Computed values

ferroelectric orthorhombic HfO2, In atom occupying a Hf lattice site (InHf), charge 0, spin 1/2, about C1 symmetry, nucleus: O with 2 Hf at 2.04 to 2.14 Å, 1 O at 2.32 Å and 1 In at 2.47 Å, with the most spin; DFT-HSE06 (remark: a lower, rearranged state exists; the electron may be partly the host's own); principal component of A(¹⁷O) with the smallest absolute value: 41.3 MHz; ¹⁷O principal hyperfine coupling constant (middle by magnitude): 42.8 MHz; ¹⁷O HFC principal value A_ii (greatest in magnitude): -214 MHz; A_iso^core(¹⁷O): 73.4 MHz
α-Al2O3 [R-3c], Ca on Al's site next to Hf on Al's site, charge -1, spin 1/2, about C3 symmetry, nucleus: O with 3 Al at 1.83 to 1.97 Å and 1 Hf at 2.06 Å, 2.06 Å from the atom with the most spin, mean of 3 alike; DFT-HSE06; principal component of A(¹⁷O) with the smallest absolute value: -4.39 MHz; ¹⁷O principal hyperfine coupling constant (middle by magnitude): 4.41 MHz; ¹⁷O HFC principal value A_ii (greatest in magnitude): 4.58 MHz; A_iso^core(¹⁷O): 1.36 MHz
HfSiO4 [I41/amd], Bi on Hf's site, charge 0, spin 1/2, about D2d symmetry, nucleus: O with 1 Si at 1.62 Å and 2 Hf at 2.09 to 2.29 Å, 4.57 Å from the atom with the most spin, mean of 4 alike; DFT-HSE06; principal component of A(¹⁷O) with the smallest absolute value: -3.13 MHz; ¹⁷O principal hyperfine coupling constant (middle by magnitude): -3.16 MHz; ¹⁷O HFC principal value A_ii (greatest in magnitude): -11.3 MHz; A_iso^core(¹⁷O): 2.13 MHz
HfZrO4 [Pc], F on O's site next to F on O's site, polar orthorhombic phase, Hf and Zr in alternate (001) planes, charge -1, spin 1/2, on the O site with 1 Hf and 2 Zr at a mean 2.11 Å and the O site with 1 Hf and 2 Zr at a mean 2.11 Å, about C1 symmetry, nucleus: O with 2 Hf at 2.04 to 2.07 Å and 2 Zr at 2.18 to 2.83 Å, 2.18 Å from the atom with the most spin; DFT-HSE06 (remark: this charge is never the stable one); principal component of A(¹⁷O) with the smallest absolute value: 0.06 MHz; ¹⁷O principal hyperfine coupling constant (middle by magnitude): -1.45 MHz; ¹⁷O HFC principal value A_ii (greatest in magnitude): -17.8 MHz; A_iso^core(¹⁷O): 3.48 MHz
β-Ga2O3 [C2/m], Rh on Ga's site, charge +1, spin 1/2, on the Ga site with 6 O at a mean 2.00 Å, about Cs symmetry, nucleus: O with 2 Ga at 1.86 to 1.98 Å and 1 Rh at 1.97 Å, 1.97 Å from the atom with the most spin, mean of 2 alike; DFT-HSE06; principal component of A(¹⁷O) with the smallest absolute value: 0.83 MHz; ¹⁷O principal hyperfine coupling constant (middle by magnitude): 3.73 MHz; ¹⁷O HFC principal value A_ii (greatest in magnitude): -22.5 MHz; A_iso^core(¹⁷O): 5.23 MHz
monoclinic ZrO2 [P21/c], Al–H defect pair (Al_{Zr}–H_{i}), charge +1, spin 1/2, about C1 symmetry, nucleus: O with 1 Al at 1.98 Å and 3 Zr at 2.22 to 2.70 Å, 2.47 Å from the atom with the most spin; DFT-HSE06 (remark: a lower, rearranged state exists); principal component of A(¹⁷O) with the smallest absolute value: -1.52 MHz; ¹⁷O principal hyperfine coupling constant (middle by magnitude): -1.67 MHz; ¹⁷O HFC principal value A_ii (greatest in magnitude): -61.6 MHz; A_iso^core(¹⁷O): 17.0 MHz
hexagonal La2O3, Sb atom occupying a La lattice site (SbLa), charge -1, spin 1/2, about Cs symmetry, nucleus: O with 5 La at 2.43 to 2.82 Å, 2.8 Å from the atom with the most spin; DFT-HSE06 (remark: this charge is never the stable one); principal component of A(¹⁷O) with the smallest absolute value: -13.0 MHz; ¹⁷O principal hyperfine coupling constant (middle by magnitude): -13.5 MHz; ¹⁷O HFC principal value A_ii (greatest in magnitude): -35.3 MHz; A_iso^core(¹⁷O): 5.98 MHz
α-quartz GeO2, Al atom occupying a Ge lattice site (AlGe), charge 0, spin 1/2, about C1 symmetry, nucleus: O with 1 Ge at 1.82 Å and 1 Al at 1.87 Å, with the most spin; DFT-HSE06 (remark: HSE06, which gave the structure, may spread the hole too far); principal component of A(¹⁷O) with the smallest absolute value: 73.2 MHz; ¹⁷O principal hyperfine coupling constant (middle by magnitude): 75.7 MHz; ¹⁷O HFC principal value A_ii (greatest in magnitude): -290 MHz; A_iso^core(¹⁷O): 103 MHz
rock-salt MgO, Au atom occupying a Mg lattice site (AuMg), charge 0, spin 1/2, about D4h symmetry, nucleus: O with 5 Mg at 1.93 to 2.10 Å and 1 Au at 2.36 Å, 2.36 Å from the atom with the most spin, mean of 2 alike; DFT-HSE06; principal component of A(¹⁷O) with the smallest absolute value: 9.25 MHz; ¹⁷O principal hyperfine coupling constant (middle by magnitude): 9.25 MHz; ¹⁷O HFC principal value A_ii (greatest in magnitude): 12.9 MHz; A_iso^core(¹⁷O): -1.55 MHz